Simulation summary

| compound | space group | theory | remark | result |
|---|---|---|---|---|
| Nb<sub>2</sub>TmRb<sub>3</sub>O<sub>8</sub> | P-3m1 | DFT (r2SCAN) | - | distance to the next valence band 0.00 eV |
| BiSnIn<sub>2</sub> | P4mm | r²SCAN+rVV10 | - | mean Bader basin volume (In) 25.9 Å³; mean Bader basin volume (Sn) 28.0 Å³; mean Bader basin volume (Bi) 30.9 Å³ |
| Pt<sub>5</sub>Fe<sub>3</sub> | Cmmm | DFT (r2SCAN) | - | magnetic moment 0.00 μB per atom |
| GaCo<sub>2</sub>Se<sub>4</sub> | Fd-3m | DFT (r2SCAN) | - | nearest neighbours (Co–Se) 2.42 Å; nearest neighbours (Ga–Se) 2.46 Å |
| GaAu<sub>2</sub>SrGe | P4/nmm | DFT (r2SCAN) | metallic, and in good metals electrons carry most of the heat | bulk over shear modulus 2.74; longitudinal sound speed 3.51 km/s; transverse sound speed 1.74 km/s; mean sound speed 1.95 km/s; Debye temperature 210 K; minimum lattice thermal conductivity 0.51 W/(m K) |
| CuCaSrSi<sub>3</sub> | Fmmm | DFT (r2SCAN) | - | unscreened plasma energy of free electrons 1.99 eV; least unscreened plasma energy over polarisations 1.48 eV; lowest plasmon 13.61 eV; sunlight absorbed by an opaque piece 60 %; daylight through a 10 nm film 31 %; width of hyperbolic range 0.00 eV |
| MgAg<sub>2</sub>Rb<sub>3</sub>F<sub>9</sub> | P-3m1 | hybrid DFT (HSE06) | - | computed band gap 0.40 eV |
| AuCaSrSi<sub>3</sub> | Fmmm | DFT (r2SCAN) | - | states at the Fermi level 0.12 per eV per atom |